Computed values

* amorphous InGaZnO4 of low density (4.75 g/cm³), Ga atom (bonded to 4 O; 3.75 Å from the defect) at an O vacancy holding one H (charge +1; as H on metal; the missing O was bonded to 2 In and 1 Ga; nearest metals Ga at 1.8 Å, In at 2.3 Å, In at 2.4 Å, Ga at 3.3 Å and Zn at 3.4 Å): r2SCAN (remark: such values missed their lab check; a learned potential made the glass) quadrupole coupling C_Q of ⁷¹Ga 24.9 MHz, field-gradient asymmetry η 0.36